Computed values

hybrid DFT (HSE06) predicts that GaPtHfLi in F-43m has a theoretical smallest direct gap of 2.57 eV, a theoretical band gap with SOC of 1.79 eV, a crystallographic density D_x of 12.12 g/cm3 and an energy relative to competing phases of -96 meV per atom.
r²SCAN+rVV10 gives BiCd2Sb in P212121 a net spin moment of 0.0 μB/atom.